Calculations on Ti8N7 [#212] with DFT-r2SCAN yield a calculated density of 5.27 g/cc, a decomposition energy (negative if stable) of 4 meV per atom, a cohesive energy E_c of 6.61 eV/atom and a N(E_F) of 0.44 per eV per atom.